DFT results

According to r2SCAN+rVV10, monoclinic Zn4SiTe6 (P2_1, No. 4) has a total magnetic moment per atom of 0.00 μB per atom.

At the DFT-r2SCAN level, monoclinic CuLaC (C2/m, No. 12) shows a total magnetic moment per atom of 0.00 μB per atom.

According to DFT-r2SCAN, rhombohedral LiSiBO4 (R3, No. 146) has a total magnetic moment per atom of 0.00 μB per atom.

According to DFT-r2SCAN, monoclinic lithium magnesium borate (C2/c, No. 15) has a total magnetic moment per atom of 0.00 μB per atom.

At the r2SCAN+rVV10 level, tetragonal Rh2RbAs2 (I4/mmm, No. 139) shows a total magnetic moment per atom of 0.00 μB per atom.

According to DFT-r2SCAN, RaPaN2 (R-3m) has a total magnetic moment per atom of 0.00 μB per atom.

At the r2SCAN+rVV10 level, PtTl2 (Fm-3m) shows a total magnetic moment per atom of 0.00 μB per atom.

At the r2SCAN+rVV10 level, trigonal SnHgCl6 (P312, No. 149) shows a total magnetic moment per atom of 0.00 μB per atom.

According to DFT-r2SCAN, orthorhombic Cu5KS3 (Pmma, No. 51) has a total magnetic moment per atom of 0.00 μB per atom.

At the DFT-r2SCAN level, hexagonal Sr3SbBO3 (P6_3/mmc, No. 194) shows a total magnetic moment per atom of 0.00 μB per atom.

According to DFT-r2SCAN, Ru2AuAl3 (Cmmm) has a total magnetic moment per atom of 0.00 μB per atom.

At the DFT-r2SCAN level, orthorhombic RhZrAs (Pnma, No. 62) shows a total magnetic moment per atom of 0.00 μB per atom.

According to rev-vdW-DF2, HgSnF6 (R-3) has a total magnetic moment per atom of 0.00 μB per atom.

According to DFT-r2SCAN, orthorhombic Ir2MgB2 (Fddd, No. 70) has a total magnetic moment per atom of 0.00 μB per atom.

At the DFT-r2SCAN level, tetragonal Cu5BaS4 (I-4m2, No. 119) shows a total magnetic moment per atom of 0.00 μB per atom.

According to DFT-PBEsol, tetragonal ZrMg2 (I4/mmm, No. 139) has a total magnetic moment per atom of 0.00 μB per atom.

At the r2SCAN+rVV10 level, rhombohedral TaBiNa2O6 (R3, No. 146) shows a total magnetic moment per atom of 0.00 μB per atom.

According to DFT-r2SCAN, orthorhombic PbSbF5 (Pbcm, No. 57) has a total magnetic moment per atom of 0.00 μB per atom.

According to DFT-PBEsol, hexagonal WBe4O7 (P6_3mc, No. 186) has a total magnetic moment per atom of 0.00 μB per atom.

According to DFT-r2SCAN, A15 trimolybdenum silicide has a total magnetic moment per atom of 0.00 μB per atom.

According to r2SCAN+rVV10, tetragonal Tl2TeI4 (I4/mmm, No. 139) has a total magnetic moment per atom of 0.00 μB per atom.

At the DFT-PBE level, trigonal ThLa3PO5 (P3m1, No. 156) shows a total magnetic moment per atom of 0.00 μB per atom.

At the r2SCAN+rVV10 level, monoclinic V2TaSbO10 (P2_1/c, No. 14) shows a total magnetic moment per atom of 0.00 μB per atom.

At the r2SCAN+rVV10 level, monoclinic IrBiTe (P2_1/c, No. 14) shows a total magnetic moment per atom of 0.00 μB per atom.